First-principles data

When a free-standing 1.13 nm thick (112) film of NbAs [I41md] (10 atomic layers, unlike faces with the top one Nb-terminated, with 3.2 N atoms/nm² adsorbed in an ordered layer on the top face, 300 K, current along [11-1]) is calculated with DFT-r2SCAN (remark: not checked against measurements; magnetic here, unlike the bulk, perhaps spuriously; functionals differ widely on its moments; very sensitive to the Fermi level), the ballistic conductance per width G/W at -0.2 eV relative to the Fermi level is 1.69 G₀/nm, the ballistic conductance per width G/W at -0.1 eV relative to the Fermi level is 2.07 G₀/nm, the ballistic conductance per width G/W at +0.1 eV relative to the Fermi level is 1.49 G₀/nm and the ballistic conductance per width G/W at +0.2 eV relative to the Fermi level is 1.83 G₀/nm.
When a free-standing 0.71 nm thick (001) film of Os2Al3 [I4/mmm] (5 atomic layers, both faces Al-terminated and cut 1.26 Å above the next Os layer, 300 K, current along [010]) is calculated with DFT-r2SCAN (remark: not checked against measurements), the ballistic conductance per width G/W at -0.2 eV relative to the Fermi level is 6.19 G₀/nm, the ballistic conductance per width G/W at -0.1 eV relative to the Fermi level is 5.22 G₀/nm, the ballistic conductance per width G/W at +0.1 eV relative to the Fermi level is 4.24 G₀/nm and the ballistic conductance per width G/W at +0.2 eV relative to the Fermi level is 4.04 G₀/nm.
When a freestanding 2.94 nm (0001) film of Ta2N (tantalum heminitride) [P-3m1] (18 atomic layers, both faces Ta-terminated and cut 1.26 Å above the next N layer, 300 K, current along [11-20]) is calculated with RPBE on rescaled r2SCAN geometries (remark: not checked against measurements), the G_ball/W is 20.8 G₀/nm, the specific ballistic conductance G_b/A is 0.543 ×10¹⁵ S/m², the (G_bal/A)/(G_bal/A)_bulk is 0.800 and the σ/σ_bulk (same constant τ) is 0.595.
We ran RPBE on rescaled r2SCAN geometries on a freestanding 1.11 nm (0001) film of MoP (molybdenum monophosphide) [P-6m2] (7 atomic layers, both faces Mo-terminated, with 5.5 Cl atoms/nm² adsorbed in an ordered layer on the top face, 300 K, current along [1-100]) (remark: not checked against measurements; the adsorbed atoms are so close that they probably repel and overlap) and found that its ballistic conductance per width G/W at -0.2 eV relative to the Fermi level is 10.2 G₀/nm, its ballistic conductance per width G/W at -0.1 eV relative to the Fermi level is 10.3 G₀/nm, its ballistic conductance per width G/W at +0.1 eV relative to the Fermi level is 8.36 G₀/nm and its ballistic conductance per width G/W at +0.2 eV relative to the Fermi level is 8.41 G₀/nm.
We ran DFT-r2SCAN on a freestanding 1.9 nm (10-11) film of Re (rhenium) [P63/mmc] (18 atomic layers, both faces Re-terminated and cut 0.35 Å above the next layer, 300 K, current along [11-2-3]) (remark: not checked against measurements) and found that its ballistic conductance per width G/W at -0.2 eV relative to the Fermi level is 18.6 G₀/nm, its ballistic conductance per width G/W at -0.1 eV relative to the Fermi level is 18.4 G₀/nm, its ballistic conductance per width G/W at +0.1 eV relative to the Fermi level is 15.9 G₀/nm and its ballistic conductance per width G/W at +0.2 eV relative to the Fermi level is 16.7 G₀/nm.